Calculated properties

PBEsol gives a (010) slab of Cu2 O5 Y2 (No. 12) (3.9 Å film) an electron affinity χ of 4.61 eV.
HSE06 predicts that Cd substituting for Ga (site 4 of 4) in Ga8P7As (Fmm2) (1 in 24) (remark: doubtful) has a substitution energy E_sub of 1.87 eV.
r2SCAN predicts that a neutral Cr-on-Ti antisite in AgCrTiS4 (P2/m) (28-atom cell) has a total spin moment per cell of 14.02 μB and a largest atomic spin magnetic moment of 2.810 μB.
PBEsol gives the (100) surface of LaFeSn3 (I4mm) (4.7 Å film) a theoretical energy gap of 0.00 eV.
HSE06 gives Cd1 Mg1 O4 Zn2 (No. 119) a theoretical minimum direct band gap of 3.686 eV.
PBEsol gives Si2 Ti1 Zr1 (No. 31) an atomic volume of 15.9 Å³/atom.
r2SCAN gives a neutral Si vacancy in willemite-II Si3N4 (I-43d) (28-atom cell, N-rich) (remark: doubtful) an E_f of 7.68 eV.
r2SCAN predicts that the (001) surface of Rh2MoO6 (P42/mnm) (4.5 Å film) has a γ_surf of 2.11 J/m2.
LDA predicts that V5Ga2Si (I4/mcm) (remark: doubtful: it includes the strain energy of another functional's geometry) has a formation enthalpy of -0.29 eV atom⁻¹.
PET-MAD-S 1.6 (machine-learned potential) gives a (101) slab of Ag1 Sr2 (No. 140) (13.2 Å film) a γ_surf of 0.46 J/m2.
HSE06 gives phosphorus substituting for boron (PB) in ruthenium diboride (No. 59) (1 in 16) a density of states within about 0.4 eV of the Fermi energy of 0.190 states/eV per atom.
r2SCAN predicts that hafnium substituting for indium (HfIn) in B1 indium arsenide (1 in 16) has a lattice parameter a of 5.679 Å, a mean distance between the dopant and its 6 nearest neighbours of 2.756 Å and a change in cell volume per atom of -0.266 %.
mBEEF predicts that zirconium substituting for yttrium (ZrY) in La2 N1 Sn1 Y1 (No. 10) (1 in 6) (remark: doubtful: it includes the strain energy of another functional's geometry) has a substitution energy E_sub of 0.73 eV.
rVV10 predicts that neutral tellurium on the cobalt site (TeCo) (next to 2 Br and 4 Te) in Br1 Cl1 Co2 Te2 (No. 25) (24-atom cell) (remark: doubtful) has a density of states within about 0.4 eV of the Fermi energy of 0.574 states/eV per atom and a total spin moment per cell of 0.000 μB.
rMGGAC gives Al1 Cr1 (No. 129) a theoretical energy gap of 0.00 eV.
r2SCAN gives a (100) slab of Co1 Ni1 Ru1 (No. 107) (10.2 Å film) a mean distance to the closest neighbouring atom of 2.442 Å, a geometric slab thickness excluding atomic radii of 8.854 Å and a shortest interatomic distance d_min of 2.328 Å.
PBEsol predicts that Ca5Pt2 (C2/c) has a density of states within about 0.4 eV of the Fermi energy of 0.543 states/eV per atom.
M06-SX gives Hg3ZrSe2Cl6 (P21/c) a theoretical maximum bandgap in the neighbourhood of the Fermi energy of 4.250 eV and a theoretical E_LUMO − E_HOMO of 4.250 eV.
PBEsol gives a (11-20) slab of Au2 Ba1 La1 Sn2 (No. 164) (9.6 Å film) a density of states within about 0.2 eV of the Fermi energy of 0.666 states/eV per atom.
r2SCAN predicts that Al1 N2 Sc1 (No. 156) has an atomic volume of 12.4 Å³/atom.
SevenNet-0 (machine-learned potential) predicts that Co2NiCu (P3m1) has a polycrystalline shear modulus in the Voigt-Reuss-Hill approximation of 56.49 GPa, an E_VRH of 150.5 GPa, a C11 of 283.0 GPa, a C12 of 147.6 GPa, a C13 of 76.78 GPa and a C33 of 213.4 GPa.
r²SCAN+D3(BJ) predicts that a freestanding sheet of S4 Se2 Sn3 (No. 12) (2 layers) has a cleaving energy of 0.29 J/m2.
r2SCAN gives a neutral Ag vacancy in AuAgIn (I4mm) (27-atom cell) a mean radial displacement of the defect's first coordination shell (positive outward) of -0.099 Å and a maximum atomic displacement in the host lattice of 1.018 Å.
LDA predicts that gallium substituting for boron (GaB) (next to 1 As and 3 P) in Al3 As2 B3 P4 (No. 8) (1 in 6) (remark: doubtful: it includes the strain energy of another functional's geometry) has a substitution energy E_sub of -1.16 eV.